First-principles data

At the optB88-vdW//rev-vdW-DF2 level, the reaction SiH2CH3* → SiHCH3* + H* on Ni-terminated δ-Ni2Si(100) (axes b < a < c) (remark: not checked against measurements) shows a reaction energy (each species adsorbed separately) of 0.39 eV.

At the optB88-vdW//rev-vdW-DF2 level, CH$_{3}$C(CH)NC* → CH$_{3}$C(C)NC* + H* on Ni(111) (remark: not checked against measurements) shows a reaction energy (each species adsorbed separately) of -0.25 eV.

At the r²SCAN+rVV10 level, the reaction [C2H3O2]* + Mo(NMe2)4 → NMe2* + [C2H3O2]Mo(NMe2)3 (Mo(NMe2)4 = tetrakis(dimethylamido)molybdenum) at a full inhibitor layer of acetic acid (bound by AcOH + OH* → C2H3O2* + H2O; 3.4 per nm²), less one molecule per cell, on amorphous SiO$_{2}$ surface with an OH density of 4.1 nm⁻² (1.45 nm² cell) (remark: not checked against measurements; one patch of a glass that a learned potential made; the slab has a lower form) shows a reaction energy (from the separated reactants to the adsorbed products) of -0.81 eV and a reaction energy (from the separated reactants to the separated products) of -0.12 eV.

At the rev-vdW-DF2//r²SCAN+rVV10 level, the reaction CH3* + H* → CH4(g) (recombinative desorption) at the two atoms of one dimer (Ge-CH3 and Ge-H) on 2×1-reconstructed Si(001) with all other surface sites terminated by Cl (2.36 nm² cell) (remark: not checked against measurements) shows a reaction energy (to the separated products) of 1.01 eV, a reaction energy (to the adsorbed products, before desorption) of 0.77 eV and a desorption energy of the gaseous product of 0.24 eV.

According to rev-vdW-DF2, the reaction SiH* → H* + Si* on Mo(110) precovered with 7.1 SiCl per nm² (1.12 nm² cell) (remark: not checked against measurements) has a reaction energy (each species adsorbed separately) of 0.66 eV.

According to rev-vdW-DF2, the reaction cyclo[CH(CH3)CH2CH2CH2CH2]* → cyclo[C(CH3)CH2CH2CH2CH2]* + H* on Rh(111) (remark: not checked against measurements) has a reaction energy (each species adsorbed separately) of 0.09 eV.

At the RPBE//rev-vdW-DF2 level, the Langmuir–Hinshelwood reaction between Al(N(CH$_{3}$)$_{2}$)3* and RhF$_{6}$* yielding Al(N(CH$_{3}$)$_{2}$)3F* and RhF$_{5}$* on the Al/Rh-terminated RhAl(110) slab (remark: this method puts whole depositions too far uphill) shows a reaction energy (each species adsorbed separately) of -3.11 eV.

According to rev-vdW-DF2, the splitting of SiClCH2CHCH2* into CH2CHCH2* and SiCl* on the CoSi2(111) surface with silicon as the outermost layer (remark: not checked against measurements) has a reaction energy (each species adsorbed separately) of 0.07 eV.

At the RPBE//rev-vdW-DF2 level, loss of one H atom from adsorbed Ta(C$_{2}$H$_{5}$)(CH$_{3}$)$_{3}$Cl to the surface, forming Ta(C$_{2}$H$_{4}$)(CH$_{3}$)$_{3}$Cl* and H*, on Al-terminated Al$_{3}$Ta(110) (remark: this method puts whole depositions too far uphill) shows a reaction energy (each species adsorbed separately) of 0.39 eV.

At the RPBE//rev-vdW-DF2 level, the reaction Sc(MeCp)2* → Sc(MeCp)* + (MeCp)* on Al/Sc-terminated Al3Sc(111) (remark: this method puts whole depositions too far uphill) shows a reaction energy (each species adsorbed separately) of -0.30 eV.

At the r²SCAN+rVV10 level, the reaction Si-F + HCl → Si-Cl + HF of one molecule with one Si-F bond in fluorinated silicate glass (SiOF) containing 7 at.% F (Si$_{36}$F$_{8}$O$_{68}$ cell) (at one 1.58 Å bond picked for a low product, with the attacked Si bonded to 1 F and 3 O, and the leaving F to 1 Si) (remark: this method missed its lab check on reaction energies; the glass is a bond-switching model) shows a reaction energy (from the free gas and the empty glass, with the by-product removed to the gas, negative if favourable) of 0.46 eV.

According to optB88-vdW//rev-vdW-DF2, *N$_{2}$H$_{4}$ + *I → *NH$_{2}$NH + *HI on the mixed N/Ti-terminated TiN(100) surface (remark: not checked against measurements) has a reaction energy (each species adsorbed separately) of 1.61 eV.

At the PBE0-D3(BJ) on r²SCAN+rVV10 geometries level, the reaction Sr-O + H2O → Sr-OH + H-O of one molecule with one Sr-O bond in a-SrTiO$_{3}$ (at one 2.41 Å bond picked for a low product, with the attacked Sr bonded to 7 O, and the leaving O to 1 Ti and 3 Sr at angles of 98°, 112° and 116° to the bond) (remark: the same calculation in r2SCAN+rVV10 missed its lab check on reaction energies; a learned potential made the glass; other bonds change too; the search is unsure in glasses with a metal; the attacked bond doesn't fully break) shows a reaction energy (from the free gas and the empty glass, negative if favourable) of -1.26 eV.

At the optB88-vdW//rev-vdW-DF2 level, CH$_{3}$CCH$_{3}$* dissociation into CH$_{3}$CCH$_{2}$* and H* on the Si-terminated C49-TiSi$_{2}$(021) surface (a < c < b) (remark: not checked against measurements) shows a reaction energy (each species adsorbed separately) of -0.25 eV.

At the RPBE//r²SCAN+rVV10 level, the etch step *ReCl3 + *Cl → ReCl4(g) (the Re is an adatom, and takes Cl from the terrace) on Re(0001) with its terrace covered by 5.7 Cl per nm² (1.05 nm² cell) (remark: not checked against measurements; the open-shell product is less sure) shows a reaction energy (to the separated products) of 2.06 eV, a desorption energy of the gaseous product of 2.04 eV and a desorption energy of the gaseous product (from its lowest adsorbed form found) of 2.28 eV.

According to rev-vdW-DF2, the reaction Ru(hfac)(CO)* → Ru(CO)* + hfac* on Ru(0001) (hfac: hexafluoroacetylacetonate) (remark: this method puts whole depositions too far uphill) has a reaction energy (each species adsorbed separately) of 0.11 eV.

According to rev-vdW-DF2, cyclo[CH(O)CH$_{2}$CH$_{2}$CHCHCH]_ads → cyclo[CCHCH(O)CH$_{2}$CH$_{2}$CH]_ads + H_ads at the tungsten (110) surface (remark: not checked against measurements) has a reaction energy (each species adsorbed separately) of -0.58 eV.

According to optB88-vdW//r²SCAN+rVV10, the reaction NH2* + MeSH → SMe* + NH3 (MeSH = methanethiol) on a-Si$_{3}$N$_{4}$ surface bearing 4.3 NH$_{2}$ groups and 4.3 NH groups per nm² (1.16 nm² cell) (remark: not checked against measurements; its edge-sharing tetrahedra may be unusually reactive; one patch of a glass that a learned potential made; the slab has a lower form) has a reaction energy (from the separated reactants to the adsorbed products) of -0.68 eV, a reaction energy (from the separated reactants to the separated products) of -0.10 eV and a desorption energy of the gaseous product of 0.58 eV.

According to rev-vdW-DF2, Al(CH$_{3}$)$_{3}$Cl* + Cu* → Al(CH$_{3}$)$_{2}$Cl* + Cu(CH$_{3}$)* on Al-terminated θ-CuAl$_{2}$(001) (remark: this method puts whole depositions too far uphill; the surface itself rearranges) has a reaction energy (each species adsorbed separately) of -0.41 eV.

According to rev-vdW-DF2, the reaction AlCpCl2* → AlCl2* + (Cp)* on Al-terminated γ-TiAl(110) (remark: this method puts whole depositions too far uphill) has a reaction energy (each species adsorbed separately) of 0.18 eV.

According to r²SCAN+rVV10//rev-vdW-DF2, loss of one O atom from adsorbed CH$_{3}$C(O)CHC(CH$_{2}$)O to the surface, forming CH$_{3}$C(O)CHCCH$_{2}$* and O*, on Si-terminated NiSi$_{2}$(111) (remark: not checked against measurements) has a reaction energy (each species adsorbed separately) of 0.01 eV.

At the RPBE//rev-vdW-DF2 level, the reaction SiICH2CHCH2* → CH2CHCH2* + SiI* on Co/Si-terminated CoSi(100) (remark: not checked against measurements) shows a reaction energy (each species adsorbed separately) of 0.15 eV.

According to RPBE//rev-vdW-DF2, the elementary step SiF$_{2}$CH$_{3}$* → SiFCH$_{3}$* + F* on the Si-terminated (011) surface of PtSi (axes b < a < c) (remark: not checked against measurements) has a reaction energy (each species adsorbed separately) of -0.11 eV.

According to RPBE//r²SCAN+rVV10, the reaction 2 Bi (top layer) → Bi2(g) + a dimer vacancy (desorption of a group V dimer) at the two atoms of one dimer (bare Bi and bare Bi) on clean Bi-terminated Ge(001)-(2×1) (2.56 nm² cell) (remark: not checked against measurements; for the first to leave a perfect terrace; its electronic state is in doubt) has a reaction energy (to the separated products) of 2.24 eV.

According to rev-vdW-DF2, CH$_{3}$N(CH$_{3}$)CH$_{2}$CHN(CH$_{3}$)CH$_{3}$* + O* -> CH$_{3}$N(CH$_{3}$)CHCHN(CH$_{3}$)CH$_{3}$* + OH* on Co (0001) (remark: not checked against measurements) has a reaction energy (each species adsorbed separately) of 0.02 eV.

According to RPBE//rev-vdW-DF2, the reaction Ni(CH2CHCH2)(Cp)* → Ni(cyclo[CCHCHCHCH])(CH2CHCH2)* + H* on Al/Ni-terminated NiAl(110) precovered with 0.6 Ni(Cp) per nm² (1.64 nm² cell) (remark: this method puts whole depositions too far uphill) has a reaction energy (each species adsorbed separately) of 0.09 eV.

At the optB88-vdW//rev-vdW-DF2 level, bond cleavage in HCO* yielding CO* + H* on ε-TaN(10$\bar{1}$1) terminated by N atoms (remark: not checked against measurements) shows a reaction energy (each species adsorbed separately) of 0.45 eV.

At the optB88-vdW//rev-vdW-DF2 level, the reaction cyclo[C(CH2CH3)(O)CHCHCHCH]* → (EtCp)* + O* on Ir(211) (remark: not checked against measurements) shows a reaction energy (each species adsorbed separately) of -0.93 eV.

According to optB88-vdW//rev-vdW-DF2, CH$_{2}$CH* → CH$_{2}$C* + H* on the Si-terminated tetragonal MoSi$_{2}$(112) surface (remark: not checked against measurements; the surface itself rearranges) has a reaction energy (each species adsorbed separately) of -0.18 eV.

At the r²SCAN+rVV10//rev-vdW-DF2 level, the reaction Mo(HF)(NH)F* → Mo(NH)F* + HF* on Mo/N-terminated β-Mo2N(001) (remark: this method puts whole depositions too far uphill) shows a reaction energy (each species adsorbed separately) of -0.02 eV.

At the r²SCAN+rVV10//rev-vdW-DF2 level, the splitting of SiCl2SiCl3* into SiCl3* and SiCl2* on the Mo3Si(110) surface with silicon as the outermost layer (remark: not checked against measurements) shows a reaction energy (each species adsorbed separately) of -0.56 eV.

According to r²SCAN+rVV10, the reaction N-H* + Ge2H6 → N-GeH2(GeH3)* + H2 on amorphous Si$_{2}$N$_{2}$O with surface coverages of 1.7 nm⁻² for NH$_{2}$, 3.4 nm⁻² for OH and 3.4 nm⁻² for NH (1.18 nm² cell) (remark: not checked against measurements; its edge-sharing tetrahedra may be unusually reactive; one patch of a glass that a learned potential made; the slab has a lower form) has a reaction energy (from the separated reactants to the adsorbed products) of -0.02 eV and a reaction energy (from the separated reactants to the separated products) of -0.03 eV.